DFT results

Q: What does B2GP-PLYP-D3(BJ)//ωB97X-D3(BJ) give for the gas-phase DI channel e⁻ + InH(NH3) → 2e⁻ + In(NH3)⁺ + H (remark: not checked against measurements)?
A: The thermochemical threshold energy at 0 K is 7.34 eV.

Task: estimate the r²SCAN ΔSCF result for an In atom (neighbours O at 2.00, 2.06, 2.10, 2.18 and 2.33 Å; nearest metal In at 3.24 Å; 2.87 Å from the defect) at interstitial H (charge +1; as a hydroxyl; nearest metals In at 2.5 Å, In at 2.6 Å, In at 2.7 Å, In at 2.9 Å and In at 3.0 Å) in amorphous oxide of In and Zn in the atomic ratio 5:1 (remark: not checked against measurements; a learned potential made the glass; without the cell's charged background, about 0.2 eV higher per unit of positive charge).
Answer: core-level In 3d binding-energy shift (relative to its element's mean in the defect-free film) 0.17 eV

Q: What does HSE06 on r²SCAN geometries give for a Ga atom (neighbours O at 1.88, 1.88 and 1.92 Å; H at 1.66 Å; nearest metal In at 2.96 Å; 1.66 Å from the defect) at an O vacancy holding one H (charge 0; as H on metal; the missing O was bonded to 2 In, 1 Ga and 1 Zn; nearest metals Ga at 1.9 Å, In at 2.4 Å, Zn at 2.5 Å, In at 2.6 Å and In at 3.6 Å) in amorphous phase of In-Ga-Zn-O with 3:2:1 cation stoichiometry (remark: a learned potential made the glass; it may ionize in a larger cell; this form is never the stable one in HSE06)?
A: The net s spin on the atom (in its PAW sphere) is -0.003 electrons, the net p spin on the atom (in its PAW sphere) is 0.016 electrons and the net d spin on the atom (in its PAW sphere) is 0.015 electrons.

Q: What does rev-vdW-DF2 give for solid Sn(StBu)4 (molecular crystal, space group P-421c, Z = 2 in the primitive cell) (remark: this method missed its lab check on differences between like compounds; probably too high, as the crystal has no thermal expansion or disorder)?
A: The sublimation entropy at 298 K and 1 bar is 241 J/(mol K).

Q: What does DFT (PBEsol) give for randomly placed Ti atoms on Si sites in TiSi2 [Cmcm] (3.0 per 100 lattice sites, or 5% of the Si sites)?
A: The shortest distance from Ti to the nearest Ti is 2.61 Å, the shortest distance from Ti to the nearest Si is 2.46 Å and the shortest distance from Si to the nearest Si is 2.34 Å.

Task: estimate the r²SCAN on r²SCAN+rVV10 geometries result for a surface O atom (bonded to 3 Ru, and to Al of the adsorbate; 0.2 Å above the adsorbate-free surface's top heavy atom) beside reacted AlMe3 (split into C2H6Al (on O and Ru) and CH3 (on Ru)) on Ru(0001), with a quarter layer of O in hcp hollows (2×2) (coverage 0.99 per nm²) (remark: other products may be lower).
Answer: Bader charge of O (ground state) -1.18 e and Bader charge of O (with the core hole, counting its charge) -0.81 e

Task: estimate the ωB97M-V//r²SCAN+rVV10 result for the reaction O-SiH2(NHtBu)* + H2O → O-SiH2(OH)* + tBuNH2 (co-reactant's ligand exchange; following O-H* + SiH2(NHtBu)2 → O-SiH2(NHtBu)* + tBuNH2; the grafted Si is bonded to one O of the surface) on α-cristobalite SiO2(101) with 4.9 Q3 silanols (single Si-OH) per nm² (1.63 nm² simulation cell) (remark: not checked against measurements).
Answer: adsorption energy before reaction (negative if bound) -0.68 eV, reaction energy (from the separated reactants to the separated products) -0.32 eV, reaction energy (from the separated reactants to the adsorbed products, before desorption) -1.11 eV and desorption energy of the gaseous product 0.79 eV

Task: estimate the r²SCAN+rVV10 result for a polar orthorhombic Hf0.5Zr0.5O2(111) thin film (space group Pca2_1) with vanadium-terminated VN(111) top and bottom electrodes shorted together (film thickness 6 cation planes, ordered cation arrangement, misfit strain taken up by rock-salt VN, sharp interfaces, no domain walls, P measured from cubic fluorite) (remark: the same calculation in HSE06 missed its lab check; the electrode is strained by up to 6.9%; an electrode reconstructed).
Answer: electron barrier (interface that the polarization points away from) 1.07 eV, electron barrier (interface that the polarization points toward) 0.97 eV, hole barrier (interface that the polarization points away from) 3.54 eV and hole barrier (interface that the polarization points toward) 3.64 eV

Task: estimate the PBEsol ΔSCF on r²SCAN+rVV10 geometries result for a Co atom (bonded to 7 C) of intact adsorbed CoCp(CO)2 on bare α-Al2O3(0001) (coverage 0.73 per nm²) (remark: not checked against measurements; less sure, as electrons probably drifted into a level that the hole pulls down; less sure for a transition metal in a compound).
Answer: core-level Co 2p3/2 binding-energy shift (relative to Co bonded to 7 C in gaseous CoCp(CO)2) 0.52 eV

Task: estimate the RPBE + transition-state theory with r²SCAN vibrations result for a Ni vacancy in Ni3 Si1 [Pm-3m, No. 221] (remark: the same calculation in r2SCAN missed its lab check on diffusion in compounds; uses lower magnetic states in which it wasn't relaxed).
Answer: log10 of the defect's own diffusion coefficient in cm²/s at 300 °C -9.7

Q: What does r²SCAN+rVV10 give for polar orthorhombic (Pca21) HfO2 with uncompensated vacancies on 1.56% of the O sites ((111) film at +2% biaxial strain, Hf32O63 cell)?
A: The mean Bader charge of Hf is 2.69 e and the mean Bader charge of O is -1.37 e.

Q: What does HSE06 on r²SCAN geometries give for an O atom (bonded to 2 Ga and 1 Zn; 2.91 Å from the defect) at an O vacancy holding one H (charge +1; as H on metal; the missing O was bonded to 1 In, 1 Ga and 1 Zn; nearest metals Ga at 1.8 Å, In at 2.1 Å, Zn at 2.5 Å, Ga at 2.8 Å and Zn at 3.4 Å) in amorphous In-Ga-Zn oxide (In:Ga:Zn = 1:2:1) (remark: such values missed their lab check; a learned potential made the glass)?
A: The quadrupole coupling C_Q of ¹⁷O is 5.37 MHz.

Task: estimate the TASK result for an As vacancy near the interface of Al2O3 on cation-terminated In0.5Ga0.5As(001) (in In0.5Ga0.5As, 1.9 Å from Al2O3/In0.5Ga0.5As interface 2, lower cation-terminated In0.5Ga0.5As(001) face, site coordinated by 2 Ga and 2 In) (remark: one site in one model; a metastable level in HSE06; the defect moves or rebonds away from this site; includes a wider rearrangement of the stack; the same calculation in HSE06 missed its lab check).
Answer: transition level above valence band of In0.5Ga0.5As (-2/-3) 0.79 eV

Q: What does r2SCAN meta-GGA give for an In atom (bonded to 6 O; 3.73 Å from the defect) at an O vacancy (charge +2; the missing O was bonded to 1 Ga and 2 Zn; nearest metals Zn at 2.0 Å, Zn at 2.0 Å, Ga at 2.6 Å, Ga at 2.9 Å and In at 3.7 Å) in a-InGaZnO4 (remark: such values missed their lab check, which had only other elements; a learned potential made the glass; includes a lasting rearrangement of the glass)?
A: The quadrupole coupling C_Q of ¹¹⁵In is -305 MHz and the field-gradient asymmetry η is 0.66.

Q: What does RPBE-D3//r²SCAN+rVV10 give for hexafluoroacetylacetone (enol) adsorbed on hydroxylated hexagonal La2O3(0001), with 10.0 OH per nm² (coverage 0.83 per nm², intact) (remark: not checked against measurements; one of several forms of this termination; the surface is metastable, as it has a lower form; a bond of the surface opens)?
A: The adsorption energy (negative if bound) is -1.41 eV.

Task: estimate the r²SCAN+rVV10 with PBEsol's Born charges and ε∞ result for perovskite-structured CaTiO3 ((111) film at +2% biaxial strain, space group Pc, pseudocubic axes a ≤ b ≤ c, single domain at 0 K and fixed strain) (remark: this method missed its lab check; seems to include a switch that may be irreversible; the cell is polar, so this may be a frozen ferroelectric's response; r2SCAN+rVV10 overestimates undoped CaTiO3's permittivity).
Answer: permittivity between fields of ±1 MV/cm (normal to the film) 280, polarization induced by 1 MV/cm (normal to the film, in the stiffer sense) 24.53 μC/cm² and energy density stored at 1 MV/cm (normal to the film, in the stiffer sense) 11.38 J/cm³

Q: What does r²SCAN-D4/SMD//B3LYP-D4 with 12 explicit outer waters give for the aqueous-phase conversion of [Sc(H2O)7]³⁺ to [Sc(HO2)(H2O)5]²⁺ by uptake of HO2⁻ and loss of 2 H2O (ligand, in any protonation state: peroxide) (remark: the same calculation in ωB97M-V/SMD missed its lab check; the method's mean absolute error on like measurements is 1.9 log units)?
A: The log10 of the binding constant at 25 °C is 9.9.

Q: What does ωB97M-V//ωB97X-D3(BJ) give for the gas-phase dissociative ionization e⁻ + AlCl2(OH) → AlCl(OH) + Cl⁺ + 2 e⁻ (remark: not checked against measurements)?
A: The thermochemical threshold energy at 0 K is 18.08 eV.

Q: What does r2SCAN meta-GGA give for an N vacancy with added H near the interface of pseudomorphic Al0.25Ga0.75N on GaN(0001) (1.6 Å deep in GaN, interface 1, Ga-face (0001) GaN/Al0.25Ga0.75N) (remark: one site in one model; not checked against measurements)?
A: The binding energy (positive if bound) relative to a free H atom (charge 0 before and after) is 2.31 eV and the binding energy (positive if bound) relative to a free H atom (Fermi level at the CBM of GaN) is 2.26 eV.

Task: estimate the r²SCAN+rVV10 result for a C atom (in C5H3F6O2; bonded to 3 F and C; one of 2 alike) of reacted hexafluoroacetylacetone (enol) (turned into C5H3F6O2 (with H from the slab, on Si)) on hydrogen-passivated Si(111) surface with one H per outermost Si atom (areal coverage of 0.87 per square nanometer) (remark: other products may be lower).
Answer: shortest bond length C-F 1.34 Å, longest bond length C-F 1.35 Å, bond length C-C 1.51 Å and height above the adsorbate-free surface's top heavy atom 4.4 Å

Q: What does r2SCAN meta-GGA give for F on C's site at the C core of the basal 90° Shockley partial in C1 Si1 [P6_3mc, No. 186] (4H polytype, Burgers vector 1/3⟨1-100⟩, line along ⟨11-20⟩, glide plane (0001), core structure: glide set, with the double-period reconstruction, one defect per 12.3 Å of line) (remark: not checked against measurements)?
A: The transition level above the bulk valence band (+1/-1, at the core) is 2.10 eV, the transition level above the bulk valence band (+3/+1, in the bulk) is 0.74 eV, the transition level above the bulk valence band (+1/0, in the bulk) is 2.42 eV and the transition level above the bulk valence band (0/-1, in the bulk) is 2.60 eV.

Q: What does RPBE//r²SCAN+rVV10 give for the reaction C2H2(g) → C2H2* (addition to dangling bonds; one C atom bonds to each site) at two neighbouring top atoms (bare C and bare C) on otherwise H-covered diamond(111) (0.88 nm² cell) (remark: not checked against measurements; a structure isn't fully relaxed; its electronic state is in doubt)?
A: The adsorption energy before reaction (negative if bound) is 0.18 eV and the reaction energy (from the separated reactants to the product) is -3.56 eV.

Q: What does HISS give for a Zr vacancy in monoclinic ZrO2 (M_tot = 0 μ_B at q = 0, M_tot = 1 μ_B at q = -1) (remark: this method missed its lab check)?
A: The transition level above valence band (0/-1) is 2.50 eV and the transition level below conduction band (0/-1) is 3.63 eV.

Task: estimate the r²SCAN+rVV10//rev-vdW-DF2 result for the reaction Si(CH3)2(OCH(CH2N(CH3)2)(CH3))* → dmap* + Si(CH3)2* on Cu(111) (dmap: 1-dimethylamino-2-propoxide) (remark: the same calculation in rev-vdW-DF2 missed its lab check).
Answer: activation barrier from the adsorbed reactant 1.13 eV